Simulation summary

Crystal; System; Functional; Remark; Result
gas-phase reaction P(NEtMe)3 → PH(NEtMe)2 + MeN=CHMe; -; r2SCAN-D4//PBE0-D3(BJ); not checked against measurements; HTS − H_reactants at 298 K, single step 241.8 kJ mol⁻¹
MoF4 + CH3F abstraction channel of the gas-phase MoF5 + CH3 reaction; -; PW6B95-D3(BJ)//ωB97X-D3(BJ); the same calculation in ωB97M-V missed its lab check on activation energies; enthalpic barrier at 298 K from infinitely separated reactants along the triplet reaction path 12.7 kJ mol⁻¹
gas-phase reaction Sc(OiPr)3 + H2O → Sc(OH)(OiPr)2 + iPrOH; -; ωB97M(2)//PBE0-D3(BJ); "not checked against measurements; the saddle lies below the separated products; the reactants first form a complex; the barrier from the reactants' complex may be much higher"; enthalpy of activation, ΔH‡, at T = 298 K for a single step, with separated reactants as the zero of enthalpy -73.7 kJ mol⁻¹
gas-phase reaction HfCl3(OiPr) → HfCl3(OH) + propene; -; PBE0-D3(BJ); not checked against measurements; "HTS − H_reactants at 298 K, single step 231.4 kJ mol⁻¹; activation entropy ΔS‡ at T = 298 K and p = 1 bar for a single step 3 J/(mol K)"
gas-phase reaction GaBr3 + NH3 → GaBr2(NH2) + HBr; -; ωB97M-V; "not checked against measurements; the saddle lies below the separated products; the barrier from the reactants' complex may be much higher"; "enthalpy of activation, ΔH‡, at T = 298 K for a single step, with separated reactants as the zero of enthalpy 50.7 kJ mol⁻¹; Gibbs free energy of activation at 298 K and 1 bar (one step, relative to separated reactants) 92 kJ mol⁻¹; Gibbs free energy of activation at 500 K and 1 bar (one step, relative to separated reactants) 121 kJ mol⁻¹; Gibbs free energy of activation at 700 K and 1 bar (one step, relative to separated reactants) 149 kJ mol⁻¹; entropy of activation at 298 K and 1 bar (elementary step, from separated reactants) -138 J/(mol K)"
the gas-phase reaction CH3N(CH3)CH2CH2NCH2 → HN(CH3)2 + CH2CHNCH2; -; rev-vdW-DF2//PBE0-D3(BJ); the same calculation in ωB97M-V missed its lab check on main-group barriers; transition-state enthalpy relative to reactants at 298 K, one step 191.2 kJ mol⁻¹
homogeneous gas reaction AlH(CH3)2 + H → Al(CH3)2 + H2 (abstraction by H); -; r2SCAN-D4//ωB97X-D3(BJ); the same calculation in ωB97M-V missed its lab check on activation energies; doublet TS enthalpy relative to isolated reactants (T = 298 K) -65.2 kJ mol⁻¹
gas-phase oxidative addition of NH3 to Co(CH2CHCH2)(CO)2 to form CoH(CH2CHCH2)(NH2)(CO)2; -; r2SCAN-D4//ωB97X-D3(BJ); the same calculation in ωB97M-V missed its lab check on activation energies; activation enthalpy ΔH‡ at 298 K for the singlet pathway from isolated reactants 125.5 kJ mol⁻¹
gas-phase reaction AlMe2(NiPr2) → AlHMe2 + iPrN=CMe2; -; PBE0-D3(BJ); "not checked against measurements; the saddle lies below the separated products"; "HTS − H_reactants at 298 K, single step 122.7 kJ mol⁻¹; activation entropy ΔS‡ at T = 298 K and p = 1 bar for a single step -8 J/(mol K)"
gas-phase reaction Si3H8 → Si2H6 + SiH2; -; rev-vdW-DF2//ωB97M-V; "the same calculation in ωB97M-V missed its lab check on main-group barriers; the saddle lies below the separated products"; transition-state enthalpy relative to reactants at 298 K, one step 155.9 kJ mol⁻¹
gas-phase reaction Y(OEt)3 → Y(OH)(OEt)2 + C2H4; -; CCSD(T)//PBE0-D3(BJ); not checked against measurements; HTS − H_reactants at 298 K, single step 280.5 kJ mol⁻¹
the gas-phase reaction YMe3 + NH3 → YMe2(NH2) + CH4; -; ωB97M-V//PBE0-D3(BJ); "not checked against measurements; the reactants first form a complex; the barrier from the reactants' complex may be much higher"; "enthalpy of activation, ΔH‡, at T = 298 K for a single step, with separated reactants as the zero of enthalpy -61.1 kJ mol⁻¹; Gibbs free energy of activation at 298 K and 1 bar (one step, relative to separated reactants) -19 kJ mol⁻¹; Gibbs free energy of activation at 500 K and 1 bar (one step, relative to separated reactants) 10 kJ mol⁻¹; Gibbs free energy of activation at 700 K and 1 bar (one step, relative to separated reactants) 39 kJ mol⁻¹"
gas-phase addition of H2 to MoO2Cl2 to form MoH(O)(OH)Cl2; -; r2SCAN-D4//ωB97X-D3(BJ); not checked against measurements; activation enthalpy ΔH‡ at 298 K for the singlet pathway from isolated reactants 166.7 kJ mol⁻¹
protonolysis reaction SiH(CH3)3(g) + CH3OH(g) → Si(CH3)3(OCH3)(g) + H2(g); -; CCSD(T)//ωB97X-D3(BJ); the same calculation in ωB97M-V missed its lab check on activation energies; activation enthalpy ΔH‡ at 298 K for the singlet pathway from isolated reactants 144.6 kJ mol⁻¹
the gas-phase reaction Ga(NEtMe)3 + H2O → Ga(NEtMe)2(OH) + HNEtMe; -; PBE0-D3(BJ); "not checked against measurements; the saddle lies below the separated products; the reactants first form a complex; the barrier from the reactants' complex may be much higher"; "enthalpy of activation, ΔH‡, at T = 298 K for a single step, with separated reactants as the zero of enthalpy -32.4 kJ mol⁻¹; entropy of activation at 298 K and 1 bar (elementary step, from separated reactants) -163 J/(mol K)"
the gas-phase silylation InCl3 + SiH2Cl2 → In(SiHCl2)Cl2 + HCl; -; ωB97M-V//ωB97X-D3(BJ); not checked against measurements; activation enthalpy ΔH‡ at 298 K for the singlet pathway from isolated reactants 159.5 kJ mol⁻¹
the gas-phase ligand exchange ZnCl2 + Si2H6 → ZnHCl + SiH3SiH2Cl; -; PW6B95-D3(BJ)//ωB97X-D3(BJ); not checked against measurements; activation enthalpy ΔH‡ at 298 K for the singlet pathway from isolated reactants 81.5 kJ mol⁻¹
the gas-phase abstraction SiH2Cl2 + O → SiHCl2 + OH; -; PW6B95-D3(BJ)//ωB97X-D3(BJ); the same calculation in ωB97M-V missed its lab check on activation energies; enthalpic barrier at 298 K from infinitely separated reactants along the triplet reaction path -7.7 kJ mol⁻¹
gas-phase reaction Rh(EtCp)(chd) → Rh(cyclo[CH2CHCHCHCHCH]) + EtCpH; EtCpH: 1-ethylcyclopentadiene, chd: 1,3-cyclohexadiene; r2SCAN-D4//PBE0-D3(BJ); "the same calculation in ωB97M-V missed its lab check on main-group barriers; the saddle lies below the separated products"; transition-state enthalpy relative to reactants at 298 K, one step 260.8 kJ mol⁻¹
gas-phase addition of HCl to MoOF4 to form Mo(OH)ClF4; -; r2SCAN-D4//ωB97X-D3(BJ); not checked against measurements; activation enthalpy ΔH‡ at 298 K for the singlet pathway from isolated reactants 79.8 kJ mol⁻¹
gas-phase protolysis Co(acac)2 + HCl → Co(acac)Cl + Hacac; Hacac: acetylacetone (enol), acac: acetylacetonate; ωB97M-V//ωB97X-D3(BJ); "this method missed its lab check on activation energies; the saddle lies below the separated products"; enthalpy of activation at 298 K relative to the separated reactants on the quartet path 4.6 kJ mol⁻¹
the gas-phase reaction WF6 + cyclo[OSiH2OSiH2OSiH2] → W(OSiH2OSiH2OSiH2F)F5; "second reactant: a molecular model of a siloxane ring of three Si; surface modeled: silica"; r2SCAN-D4//ωB97X-D3(BJ); "not checked against measurements; part of the path wasn't followed, so the barrier may be higher"; activation enthalpy ΔH‡ at 298 K for the singlet pathway from isolated reactants 68.3 kJ mol⁻¹
gas-phase reaction Ta(OtBu)5 → Ta(OH)(OtBu)4 + Me2C=CH2; -; r2SCAN-D4//ωB97M-V; not checked against measurements; HTS − H_reactants at 298 K, single step 181.6 kJ mol⁻¹
gas-phase reaction Be(NEt2)2 → BeH(NEt2) + EtN=CHMe; -; ωB97M-V//PBE0-D3(BJ); "not checked against measurements; the saddle lies below the separated products"; "HTS − H_reactants at 298 K, single step 159.8 kJ mol⁻¹; one-step activation free energy at 298 K and 1 bar 164 kJ mol⁻¹; one-step activation free energy at 500 K and 1 bar 166 kJ mol⁻¹; one-step activation free energy at 700 K and 1 bar 167 kJ mol⁻¹"